DFT results

H-phase Ti2AlN, -2% uniaxial strain parallel to [1-100] | DFT-r2SCAN | volume: 12.9 Å³/atom
InAlBSb3 (Pmn21) | DFT (LDA) | volume: 25.5 Å³/atom